Simulation summary

alpha-GaN, Mn substituting for Ga paired with the H interstitial, charge 0, spin 5/2, about C3v symmetry, nucleus: Mn with 1 H at 1.90 Å and 4 N at 2.00 to 2.46 Å, part of the defect and with the most spin
functional: HSE06 hybrid DFT
remark: not checked against measurements
quadrupole coupling eQVzz/h of ⁵⁵Mn: 125 MHz
field-gradient asymmetry η: 0.00